formula & symmetry & functional & result \\
\hline
BaAuH & P63/mmc & r2SCAN+rVV10 & net magnetic moment 0.00 μB/atom \\
BCl$_3$ molecule at 200 °C & - & B3LYP-D3(BJ) saddle energies with OrbMol vibrations in transition-state theory and a hole-coating simulation & log10 of the exposure that coats the hole, in Pa·s 1.48 \\
LaPtGe & I4$_1$md, No. 109 & r²SCAN & density 9.76 g/cm³; energy above competing phases -68 meV/atom; cohesive energy 5.70 eV/atom; states at Fermi level 0.55 per eV per atom \\
PdPtAg & Imm2, No. 44 & r²SCAN & formation energy 0.00 eV/atom \\
K2NiF4-type Cs$_2$CdCl$_4$ & - & r²SCAN & electronic permittivity by r2SCAN 2.74 \\
Zn$_2$In$_2$S$_5$ & R3m, No. 160 & r2SCAN+rVV10 & formation energy -0.79 eV/atom \\
Cs2Pd4In3 & P-3m1 & LDA & volume 28.0 Å³/atom \\
MoSeBr & F-43m & r2SCAN+rVV10 & formation energy -0.76 eV/atom \\
Ta$_{2}$CsSe$_{4}$ & P-6m2, #187 & GGA-PBE & formation energy -0.99 eV/atom \\
K$_2$TiTeO$_6$ & R3, No. 146 & HSE06 & calculated least direct gap 4.17 eV \\
LaIr2As2 & P4/nmm & r²SCAN & formation energy -0.90 eV/atom \\
ZnTe with 1% CdTe, doped with 10^17.5 cm⁻³ As, grown at 700 °C with anion share 0.5 & - & r2SCAN & log10 of the holes per cm³ 17.75; supersaturation -0.819 eV \\